First-principles data

We ran r²SCAN + SOC on AcS2 (actinium sulfide) (P21/c) and found that its valence spin splitting is 0.00 meV, its valence spin splitting coefficient α is 0.00 eV Å, its conduction spin splitting is 0.00 meV and its conduction spin splitting coefficient α is 0.00 eV Å.

When K2TlInBr6 (R3) is calculated with r²SCAN + SOC, the valence spin splitting is 0.00 meV, the valence spin splitting coefficient α is 0.09 eV Å, the conduction spin splitting is 0.00 meV and the conduction spin splitting coefficient α is 0.09 eV Å.

When RaAc2PdO5 (P4/mbm) is calculated with r²SCAN + SOC, the valence spin splitting is 0.00 meV, the valence spin splitting coefficient α is 0.00 eV Å, the conduction spin splitting is 0.00 meV and the conduction spin splitting coefficient α is 0.00 eV Å.

We ran r²SCAN + SOC on RbZnI3 (rubidium zinc iodide) (Cmc21) and found that its valence spin splitting is 0.00 meV, its valence spin splitting coefficient α is 0.07 eV Å and its conduction spin splitting is 0.00 meV.

When CaGa2Br8 (calcium gallium bromide) (C2/m) is calculated with r²SCAN + SOC, the valence spin splitting is 0.00 meV, the valence spin splitting coefficient α is 0.00 eV Å, the conduction spin splitting is 0.00 meV and the conduction spin splitting coefficient α is 0.00 eV Å.

We ran r²SCAN + SOC on vacancy-ordered double perovskite Cs2PtI6 and found that its valence spin splitting is 0.00 meV, its valence spin splitting coefficient α is 0.00 eV Å, its conduction spin splitting is 0.00 meV and its conduction spin splitting coefficient α is 0.00 eV Å.

We ran r²SCAN + SOC on CH6ClN2NaO2 (Pmn21) and found that its valence spin splitting is 0.00 meV and its conduction spin splitting is 0.00 meV.

When Li2CaHfF8 (I-4) is calculated with r²SCAN + SOC, the valence spin splitting is 1 meV and the conduction spin splitting is 18 meV.

We ran r²SCAN + SOC on Na2Mg2AsP (P4mm) and found that its valence spin splitting is 0.00 meV, its conduction spin splitting is 0.00 meV and its conduction spin splitting coefficient α is 0.05 eV Å.

We ran r²SCAN + SOC on C16H18N2O (P-1) and found that its valence spin splitting is 0.00 meV, its valence spin splitting coefficient α is 0.00 eV Å, its conduction spin splitting is 0.00 meV and its conduction spin splitting coefficient α is 0.00 eV Å.

We ran r²SCAN + SOC on gamma-NH4Br (P4/nmm) and found that its valence spin splitting is 0.00 meV, its valence spin splitting coefficient α is 0.00 eV Å, its conduction spin splitting is 0.00 meV and its conduction spin splitting coefficient α is 0.00 eV Å.

When Mg2AsPO7 (Cm) is calculated with r²SCAN + SOC, the valence spin splitting is 0.00 meV and the conduction spin splitting is 0.00 meV.

We ran r²SCAN + SOC on RbCd3Br7 (rubidium cadmium bromide) (C2/m) and found that its valence spin splitting is 0.00 meV, its valence spin splitting coefficient α is 0.00 eV Å, its conduction spin splitting is 0.00 meV and its conduction spin splitting coefficient α is 0.00 eV Å.

When Rb5KCl6 (rubidium potassium chloride) (C2/m) is calculated with r²SCAN + SOC, the valence spin splitting is 0.00 meV, the valence spin splitting coefficient α is 0.00 eV Å, the conduction spin splitting is 0.00 meV and the conduction spin splitting coefficient α is 0.00 eV Å.

When C2H8N4O4S2 (P-1) is calculated with r²SCAN + SOC, the valence spin splitting is 0.00 meV, the valence spin splitting coefficient α is 0.00 eV Å, the conduction spin splitting is 0.00 meV and the conduction spin splitting coefficient α is 0.00 eV Å.

We ran r²SCAN + SOC on FrAsH (C2/m) and found that its valence spin splitting is 0.00 meV, its valence spin splitting coefficient α is 0.00 eV Å, its conduction spin splitting is 0.00 meV and its conduction spin splitting coefficient α is 0.00 eV Å.

When Mg2GeO4 (Fddd) is calculated with r²SCAN + SOC, the valence spin splitting is 0.00 meV, the valence spin splitting coefficient α is 0.00 eV Å, the conduction spin splitting is 0.00 meV and the conduction spin splitting coefficient α is 0.00 eV Å.

When K5RhO4F2 (Amm2) is calculated with r²SCAN + SOC, the valence spin splitting is 0.00 meV and the conduction spin splitting is 0.00 meV.

When BaCaAsF (P4/nmm) is calculated with r²SCAN + SOC, the valence spin splitting is 0.00 meV, the valence spin splitting coefficient α is 0.00 eV Å, the conduction spin splitting is 0.00 meV and the conduction spin splitting coefficient α is 0.00 eV Å.

When NaHgBr3 (P-1) is calculated with r²SCAN + SOC, the valence spin splitting is 0.00 meV, the valence spin splitting coefficient α is 0.00 eV Å, the conduction spin splitting is 0.00 meV and the conduction spin splitting coefficient α is 0.00 eV Å.

When emplectite BiCuS2 is calculated with r²SCAN + SOC, the valence spin splitting is 0.00 meV, the valence spin splitting coefficient α is 0.00 eV Å, the conduction spin splitting is 0.00 meV and the conduction spin splitting coefficient α is 0.00 eV Å.

When Rb2CaP4O12 (I-4) is calculated with r²SCAN + SOC, the valence spin splitting is 10 meV and the conduction spin splitting is 0.00 meV.

When Ba2Sr4N3I3 (P-3m1) is calculated with r²SCAN + SOC, the valence spin splitting is 0.00 meV, the valence spin splitting coefficient α is 0.00 eV Å, the conduction spin splitting is 0.00 meV and the conduction spin splitting coefficient α is 0.00 eV Å.

When C12H12Cl4N2O2U (P-1) is calculated with r²SCAN + SOC, the valence spin splitting is 0.00 meV, the valence spin splitting coefficient α is 0.00 eV Å, the conduction spin splitting is 0.00 meV and the conduction spin splitting coefficient α is 0.00 eV Å.

When Bi6WO12 (bismuth tungsten oxide) (R-3) is calculated with r²SCAN + SOC, the valence spin splitting is 0.00 meV, the valence spin splitting coefficient α is 0.00 eV Å, the conduction spin splitting is 0.00 meV and the conduction spin splitting coefficient α is 0.00 eV Å.

We ran r²SCAN + SOC on KBiCu2S3 (potassium bismuth copper sulfide) (P-1) and found that its valence spin splitting is 0.00 meV, its valence spin splitting coefficient α is 0.00 eV Å, its conduction spin splitting is 0.00 meV and its conduction spin splitting coefficient α is 0.00 eV Å.

When BaSb2O4 (C2/m) is calculated with r²SCAN + SOC, the valence spin splitting is 0.00 meV, the valence spin splitting coefficient α is 0.00 eV Å, the conduction spin splitting is 0.00 meV and the conduction spin splitting coefficient α is 0.00 eV Å.

We ran r²SCAN + SOC on Ca3Be2(HPO4)2(PO4)2·4H2O (P-1) and found that its valence spin splitting is 0.00 meV, its valence spin splitting coefficient α is 0.00 eV Å, its conduction spin splitting is 0.00 meV and its conduction spin splitting coefficient α is 0.00 eV Å.

We ran r²SCAN + SOC on HgAlCl4 (P-1) and found that its valence spin splitting is 0.00 meV, its valence spin splitting coefficient α is 0.00 eV Å, its conduction spin splitting is 0.00 meV and its conduction spin splitting coefficient α is 0.00 eV Å.

We ran r²SCAN + SOC on RaHgF4 (C2/c) and found that its valence spin splitting is 0.00 meV, its valence spin splitting coefficient α is 0.00 eV Å, its conduction spin splitting is 0.00 meV and its conduction spin splitting coefficient α is 0.00 eV Å.

We ran r²SCAN + SOC on K5OIBr2 (Immm) and found that its valence spin splitting is 0.00 meV, its valence spin splitting coefficient α is 0.00 eV Å, its conduction spin splitting is 0.00 meV and its conduction spin splitting coefficient α is 0.00 eV Å.

We ran r²SCAN + SOC on CsRbAgSb (Ama2) and found that its valence spin splitting is 25 meV, its valence spin splitting coefficient α is 0.15 eV Å, its conduction spin splitting is 0.00 meV and its conduction spin splitting coefficient α is 0.08 eV Å.